Simulation summary

underdense amorphous InGaZnO4 of density 4.75 g/cm³, O atom (neighbours Ga at 1.86 Å (which has 4 O), Zn at 1.95 Å (4 O), In at 2.04 Å (5 O); 2.72 Å from the defect) at interstitial H (charge -1; as H on metal; nearest metals Ga at 1.7 Å, Zn at 1.7 Å, Zn at 3.4 Å, In at 3.6 Å and Zn at 3.6 Å)
functional: LAK on r2SCAN geometries
remark: such values missed their lab check; a learned potential made the glass; usually not the lowest form at this charge
quadrupole coupling C_Q of ¹⁷O: 4.35 MHz
field-gradient asymmetry η: 0.54